Calculated properties

Q: What does r²SCAN+U give for K2PuBr6 (C2/m)?
A: The Pu–Br nearest-neighbor distance is 2.76 Å and the K–Br nearest-neighbor distance is 3.32 Å.

Task: estimate the r²SCAN+rVV10 result for La2Sb2TeS (P4mm).
Answer: smallest antimony–antimony separation d_min 3.03 Å, La–S nearest-neighbor distance 3.11 Å and La–Te nearest-neighbor distance 3.14 Å

Q: What does DFT-r2SCAN give for CdNiIO6 (P-31c)?
A: The I–O nearest-neighbor distance is 1.89 Å, the Ni–O nearest-neighbor distance is 1.94 Å and the Cd–O nearest-neighbor distance is 2.31 Å.

Q: What does DFT-r2SCAN give for Fr2KGa9 (I-4m2)?
A: The smallest gallium–gallium separation d_min is 2.46 Å, the K–Ga nearest-neighbor distance is 3.62 Å and the Fr–K nearest-neighbor distance is 3.72 Å.

Q: What does r²SCAN+rVV10 give for Na2ScGaI6 (R3)?
A: The Sc–I nearest-neighbor distance is 2.88 Å, the Na–I nearest-neighbor distance is 3.12 Å and the Ga–I nearest-neighbor distance is 3.15 Å.

Task: estimate the r²SCAN+rVV10 result for PbSn3Cl8 (Pm-3m).
Answer: Sn–Cl nearest-neighbor distance 2.98 Å and Pb–Cl nearest-neighbor distance 3.00 Å

Task: estimate the DFT-r2SCAN result for V11Rh (Immm).
Answer: smallest vanadium–vanadium separation d_min 2.51 Å and V–Rh nearest-neighbor distance 2.59 Å

Task: estimate the r²SCAN+U result for CsCuAlF6 (Imma).
Answer: Al–F nearest-neighbor distance 1.79 Å, Cu–F nearest-neighbor distance 1.91 Å and Cs–F nearest-neighbor distance 3.05 Å